DD-RSH-CAM gives a Mo interstitial defect in InAlP$_2$ [P$\bar{4}$m2] a shortest Mo–P bond length, q = +3 of 2.64 Å, a shortest Mo–Al bond length, q = +2 of 2.60 Å, a shortest Mo–Al bond length, q = +1 of 2.55 Å and a shortest Mo–Al bond length, q = 0 of 2.54 Å.